Compound, Case, Functional, Remark, Result
"HF-driven scission of the Ge–O bond of Ge(GeH3)(OH)2–OGeH3, a cluster model of native germanium oxide, in aqueous solution", "plus 3 explicit H2O, etchant conc. 1 M, proceeding associatively", ωB97M-V/C-PCM//B3LYP-D4, this method missed its lab check, "G(reactant complex) − G(separated reactants) at 25 °C 18.5 kJ mol⁻¹; Gibbs energy of activation Δ‡G for TS1 measured from the isolated reactants (formation of the Ge-F bond, 25 °C) 59.2 kJ mol⁻¹; relative free energy ΔG of the adduct IM1 at 25 °C (separated reactants taken as zero) 13.0 kJ mol⁻¹; ΔG(separated reactants → adduct Int2) at 25 °C 44.8 kJ mol⁻¹; Gibbs free energy change for forming the third intermediate (adduct) from the isolated reactants at 25 °C 12.1 kJ mol⁻¹; G(TS4) − G(separated reactants) for Ge-O cleavage at 25 °C 15.8 kJ mol⁻¹"
wet-etch step in which aqueous HF breaks the Al-N bond of [Al(OH)3-NH2]⁻ (model cluster for AlN at high pH), "explicit solvation by 3 further H2O, 1 mol dm⁻³ etchant, mechanism in which the metal first coordinates the new ligand", ωB97M-V/C-PCM//B3LYP-D4, this method missed its lab check; includes the metal's uptake of water; the metal may hold too few waters, G(reactant complex) − G(separated reactants) at 25 °C -72.1 kJ mol⁻¹
aqueous cleavage of the Si-As bond of SiH2(OH)-AsH2 (a cluster model of arsenic-doped silicon) by HF2⁻ with NH4⁺, "associative mechanism, 3 additional explicit waters, preformed etchant complex at 1 mol/L", ωB97M-V/SMD//B3LYP-D4, this method missed its lab check, G(reactant complex) − G(separated reactants) at 25 °C 27.4 kJ mol⁻¹; ΔG at 25 °C from the separated reactants to the first transition state (Si–F bond formation with hydrogen transfer) 51.5 kJ mol⁻¹; free energy of the adduct intermediate relative to the isolated reactants at 25 °C 39.3 kJ mol⁻¹; Gibbs free energy of the product complex relative to the separated reactants at 25 °C -77.6 kJ mol⁻¹
the aqueous cleavage of the Si-Si bond of Si(SiH3)F2-SiH3 (a cluster model of silicon) by F⁻, "2 further explicit waters, etchant at 1 mol/L, associative path", r2SCAN-D4/SMD//B3LYP-D4, this method missed its lab check, "G(reactant complex) − G(separated reactants) at 25 °C 19.1 kJ mol⁻¹; Gibbs energy of activation Δ‡G for TS1 measured from the isolated reactants (formation of the Si-F bond, 25 °C) 19.8 kJ mol⁻¹; relative free energy ΔG of the adduct IM1 at 25 °C (separated reactants taken as zero) -26.6 kJ mol⁻¹; Gibbs energy of the second transition state relative to the separated reactants (Si-O forms and Si-Si breaks, 25 °C) 32.4 kJ/mol; ΔG(IM2) relative to isolated reactants (bond cleaved, new group on central atom, T = 25 °C) 25.0 kJ mol⁻¹; Gibbs free energy change at 25 °C from the separated reactants to the third transition state (2 H transfers) 15.7 kJ mol⁻¹"
the aqueous cleavage of the Sn-O bond of Sn(OH)3-OSn(OH)3 (a cluster model of SnO2) by H3PO4, "no further explicit waters, etchant at 1 mol/L, a path on which the metal first binds the new group", ωB97M-V/C-PCM//B3LYP-D4, "this method missed its lab check; includes the metal's uptake of water; the metal may hold too few waters; forms with a further bridge, which can be much lower, were left out", "G(reactant complex) − G(separated reactants) at 25 °C 5.5 kJ mol⁻¹; ΔG at 25 °C from the separated reactants to the first transition state (Sn–O bond formation with hydrogen transfer) -7.0 kJ mol⁻¹; Gibbs energy change at 25 °C from the separated reactants to the first intermediate (bond uncleaved, metal bearing a new group other than water) -51.0 kJ mol⁻¹; G(TS2) − G(separated reactants) for the Sn–O bond-forming and H-transfer step at 25 °C 11.1 kJ mol⁻¹; Gibbs energy of the 2nd intermediate with respect to the infinitely separated reactants at 25 °C (bond retained, new group other than water coordinated to the metal) -33.5 kJ mol⁻¹; Gibbs energy ΔG of the Sn–O bond-breaking transition state TS3 at 25 °C referenced to infinitely separated reactants -32.6 kJ mol⁻¹"
NH2O⁻ attack in aqueous solution that breaks the Si–Si bond of SiH(OH)-Si on a (100)-type edge of a ten-atom silicon cage passivated with hydrogen, "plus 3 explicit H2O, etchant conc. 1 M, proceeding associatively", PBE0-D3(BJ)/SMD//B3LYP-D4, this method missed its lab check, "G(reactant complex) − G(separated reactants) at 25 °C -24.2 kJ mol⁻¹; ΔG at 25 °C from the separated reactants to the first transition state (Si–O bond formation with hydrogen transfer) 19.6 kJ mol⁻¹; relative free energy ΔG of the adduct IM1 at 25 °C (separated reactants taken as zero) -10.3 kJ mol⁻¹; ΔG(separated reactants → TS2) for Si–Si bond cleavage at 25 °C 4.6 kJ mol⁻¹; ΔG(IM2) relative to isolated reactants (bond cleaved, new group on central atom, T = 25 °C) -8.2 kJ mol⁻¹; ΔG(TS3, H transfer) vs. separated reactants at 25 °C 4.4 kJ mol⁻¹"
Si–Si bond scission by NH2O⁻ in water for the silicon model cluster SiH2(OH)–SiH3, "plus 3 explicit H2O, etchant conc. 1 M, proceeding associatively", ωB97M-V/C-PCM//B3LYP-D4, this method missed its lab check, "G(reactant complex) − G(separated reactants) at 25 °C -24.6 kJ mol⁻¹; Gibbs energy of activation Δ‡G for TS1 measured from the isolated reactants (formation of the Si-O bond, 25 °C) 5.7 kJ mol⁻¹; relative free energy ΔG of the adduct IM1 at 25 °C (separated reactants taken as zero) -13.7 kJ mol⁻¹; ΔG(separated reactants → TS2) for Si–Si bond cleavage at 25 °C 0.6 kJ mol⁻¹; ΔG(IM2) relative to isolated reactants (bond cleaved, new group on central atom, T = 25 °C) -22.4 kJ mol⁻¹; ΔG(TS3, H transfer) vs. separated reactants at 25 °C -13.3 kJ mol⁻¹"
Sn–O bond cleavage in the tin silicate cluster model SnF3–OSi(OH)3 by aqueous H2O2 with the reagent's O–O bond left intact, "explicit solvation by 3 further H2O, 1 mol dm⁻³ etchant, mechanism in which the metal first coordinates the new ligand", LC-ωPBE-D3(BJ)/SMD//B3LYP-D4, "this method missed its lab check; includes the metal's uptake of water; the metal may hold too few waters; forms with a further bridge, which can be much lower, were left out", "G(reactant complex) − G(separated reactants) at 25 °C -105.1 kJ mol⁻¹; Gibbs energy of activation Δ‡G for TS1 measured from the isolated reactants (formation of the Sn-O bond, 25 °C) -56.4 kJ mol⁻¹; Gibbs energy change at 25 °C from the separated reactants to the first intermediate (bond uncleaved, metal bearing a new group other than water) -99.5 kJ mol⁻¹; G_rel of the 2nd TS (2 H transfers, T = 25 °C, zero at isolated reactants) -82.9 kJ mol⁻¹; Gibbs energy of the 2nd intermediate with respect to the infinitely separated reactants at 25 °C (bond retained, new group other than water coordinated to the metal) -87.9 kJ mol⁻¹; Gibbs energy ΔG of the Sn–O bond-breaking transition state TS3 at 25 °C referenced to infinitely separated reactants -34.2 kJ mol⁻¹"